Computed values

GaN with dual cation substitution by Ca (25%) and Ti (25%) in the layered-hexagonal (h-BN-type) phase, layers held planar, relaxed lattice parameters and positions (zero stress), one Ga24Ca12Ti12N48 SQS, no configurational averaging / DFT-PBEsol (remark: not checked against measurements) / relative energy with respect to the wurtzite phase: 168.2 meV per formula unit
gadolinium-doped ZrO2 in the polar Pca2_1 phase, Gd on 6.25% of cation sites with compensating V_O on 1.56% of O sites, (001) growth plane, +3% biaxial strain, disorder represented by a single quasi-random Zr30Gd2O63 supercell / r2SCAN+rVV10 (remark: not checked against measurements) / ⟨ε^S⟩, static relative permittivity: 30.2 / out-of-plane static dielectric constant at fixed strain: 33.7 / one third of the trace of the optical dielectric tensor: 4.96 / ε_aa(0) at fixed strain, a being the long axis: 22.6 / static dielectric constant along b at fixed strain: 34.4 / static dielectric tensor component ε_33 at fixed strain, with 3 along the polar axis c: 33.7
amorphous TiO2 with 4.1 OH/nm², reaction O-H* + TiCl4 → O-TiCl3* + HCl at a full inhibitor layer of bis(dimethylamino)dimethylsilane (bound by SiMe2(NMe2)2 + H* → SiC4H12N* + C2H7N; 2.0 per nm²), less one molecule per cell,, cell footprint 1.46 nm² / HSE06-D3(BJ)//r2SCAN+rVV10 (remark: not checked against measurements; one patch of a glass that a learned potential made) / apparent barrier (transition state vs. separated reactants): -0.75 eV / E_TS − E_IS, with the adsorbed state as initial state (IS): 0.50 eV / ΔE_TS = E_TS(with inhibitor) − E_TS(without inhibitor), best site on each surface: 0.55 eV / final-state energy with products adsorbed, relative to reactants at infinite separation: -1.28 eV / reaction energy between isolated reactants and isolated products: -0.77 eV
CuCl on Al-terminated θ-CuAl2(001) with 3.4 preadsorbed CH3CH(CH2)CH3 per nm², 1.46 nm² of surface per periodic cell / rev-vdW-DF2 (remark: this method missed its lab check on clean surfaces; the surface itself rearranges) / adsorbate binding energy (negative = attractive): -3.28 eV